First-principles data

We ran r2SCAN ΔSCF on r2SCAN+rVV10 geometries on a Co atom (in C6H5CoO; bonded to 6 C, and to 3 Cu of the surface) of the adsorbed product of the step CoCp(CO)2 → Co(C5H5)(CO)* + CO* on bare Cu(111) (coverage 1.14 per nm²) (remark: not checked against measurements; not fully relaxed in its magnetic state; the product may have lower forms; less sure for a transition metal in a compound) and found that its core-level Co 2p3/2 binding-energy shift (relative to Co bonded to 7 C in gaseous CoCp(CO)2, after adding the adsorbate-free surface's work function) is -3.09 eV, its initial-state part of the Co 2p3/2 shift (relative to Co bonded to 7 C in gaseous CoCp(CO)2, after adding the adsorbate-free surface's work function) is 0.20 eV and its final-state (screening) part of the Co 2p3/2 shift (relative to Co bonded to 7 C in gaseous CoCp(CO)2, after adding the adsorbate-free surface's work function) is -3.29 eV.
When a surface Co atom (bonded to 6 Si, and to Cl and W of the adsorbate; 0.5 Å below the adsorbate-free surface's top heavy atom) beside reacted WOCl4 (split into Cl2OW (on Co and Si), Cl (on Si) and Cl (on Co and Si)) on clean CoSi$_2$(111) with the surface stacking sequence Si/Co/Si (adsorbed at an areal density of 0.91/nm²) is calculated with r2SCAN ΔSCF on r2SCAN+rVV10 geometries (remark: its lab check passed, but had no case like this; other products may be lower), the XPS chemical shift of Co 2p3/2 from the substrate component is -0.31 eV, the initial-state term of ΔE$_B$(Co 2p3/2) relative to the substrate line is -0.01 eV and the Co 2p3/2 final-state shift vs. the substrate line is -0.30 eV.
We ran r2SCAN ΔSCF on r2SCAN+rVV10 geometries on a surface Co atom (bonded to 9 Co, and to Al of the adsorbate; level with the adsorbate-free surface's top heavy atom; one of 3 alike) beside the adsorbed product of the step AlMe3 → AlMe2* + Me* on clean Co(0001) (adsorbed at an areal density of 1.19/nm²) (remark: its lab check passed, but had no case like this; the product may have lower forms; about the mean of a spin-split line) and found that its XPS chemical shift of Co 2p3/2 from the substrate component is -0.07 eV, its initial-state term of ΔE$_B$(Co 2p3/2) relative to the substrate line is -0.14 eV and its Co 2p3/2 final-state shift vs. the substrate line is 0.07 eV.